| formula | space group | system | theory | remark | total spin magnetic moment of the cell [μ_B] | maximum local spin moment [μ_B] |
|---|---|---|---|---|---|---|
| cesium hexachlororhenate(IV) | Fm$\bar{3}$m | Se replacing Cl, 1/24 substitution | rSCAN | - | 11 | 2.433 |
| rhombohedral sodium metaniobate | R3c | Zn replacing Na, Zn doping level: 25% | PBE | doubtful | 0.090 | 0.024 |
| ZrHfSi$_{2}$O$_{8}$ | I$\bar{4}$m2 | Ga replacing Si (site 2 of 2), Ga doping level: 16.7% | RPBE | doubtful: the moment doesn't fit the electron count, so bands are partly filled on this k-mesh | 0.776 | 0.078 |
| kyanite (Al$_{2}$SiO$_{5}$) | - | Ge replacing Al (site 3 of 4), 1/8 substitution | PBEsol+D3 | doubtful | 0.500 | 0.180 |
| BiSi$_{2}$NbO$_{8}$ | I$\bar{4}$m2 | vanadium replacing Si (site 1 of 2), 1/6 substitution | LDA+U | - | 1.001 | 0.565 |
| Al$_{2}$PAs | P$\bar{4}$m2 | neutral vacant P site, supercell size: 64 atoms | PBEsol | - | 1 | 0.042 |
| BaSrHfZrO6 | P4/mmm | La substituting for Zr, 1 in 4 | WC | doubtful: the moment doesn't fit the electron count, so bands are partly filled on this k-mesh | 0.556 | 0.091 |
| ZnMgTe$_{2}$ | R3m | Ag replacing Zn (site 1 of 2), 1/8 substitution | PBEsol | doubtful | 0.478 | 0.047 |
| Al$_{2}$GaInN$_{4}$ | P$\bar{4}$2m | C replacing N, 1/16 substitution | r2SCAN+D4 | - | 1 | 0.350 |
| GaIn$_{3}$Se$_{3}$S | P3m1 | P replacing Se (site 2 of 3), 1/12 substitution | r2SCAN+D3(BJ) | doubtful: the moment doesn't fit the electron count, so bands are partly filled on this k-mesh | 0.547 | 0.083 |
| carbon | Fmmm | N at a substitutional site, 1/48 substitution | r2SCAN+rVV10 | doubtful | 0.259 | 0.018 |
| GeSi$_{2}$O$_{6}$ | C2 | neutral vacant Ge site, supercell size: 36 atoms | r2SCAN+D3(BJ) | - | 4 | 0.691 |
| Ti$_{2}$AlCuO$_{6}$ | R3 | neutral vacant Al site, supercell size: 40 atoms | PBEsol | - | 3 | 0.511 |
| beta-trisilicon tetranitride | - | neutral vacant N site (site 1 of 2), supercell size: 42 atoms | r2SCAN | - | 1 | 0.052 |
| orthorhombic barium titanium oxide | - | Fe replacing Ti, 1/6 substitution | PBE | - | 4 | 3.050 |
| Na$_{4}$KCl$_{5}$ | Immm | neutral vacant Na site (site 1 of 2), supercell size: 30 atoms | PBEsol | doubtful: the moment doesn't fit the electron count, so bands are partly filled on this k-mesh | 0.881 | 0.085 |
| cubic gallium mononitride | - | Sn replacing Ga, 1/16 substitution | PBEsol+D3(BJ) | doubtful | 0.375 | 0.025 |
| Ga$_{3}$In$_{5}$Se$_{5}$S$_{3}$ | P1 | neutral antisite Se on the In sublattice (site 5 of 5), supercell size: 32 atoms | optB86b-vdW | - | 1 | 0.323 |
| SnZrSe$_{4}$ | P$\bar{3}$m1 | Bi replacing Sn, 1/4 substitution | revPBE | doubtful: the moment doesn't fit the electron count, so bands are partly filled on this k-mesh | 0.556 | 0.051 |
| Mo$_{3}$W$_{2}$S$_{3}$Se$_{7}$ | Cm | Cl replacing S (site 3 of 3), 1/6 substitution | r2SCAN+D3(BJ) | doubtful: the moment doesn't fit the electron count, so bands are partly filled on this k-mesh | 0.778 | 0.435 |
| diamond cubic Si | Fd-3m | neutral Si vacancy, 32-atom cell | SCAN | - | 2 | 0.135 |
| zinc-blende magnesium telluride | - | neutral vacant Mg site, supercell size: 32 atoms | PBE | doubtful | 0.244 | 0.024 |
| Sn$_{2}$S$_{3}$Te | R$\bar{3}$m | Bi replacing Te, 1/4 substitution | PBEsol | doubtful: the moment doesn't fit the electron count, so bands are partly filled on this k-mesh | 0.519 | 0.090 |
| YBi2O4Cl | P4/mmm | Ti substituting for Bi, 1 in 8 | PBE | - | 0.972 | 0.639 |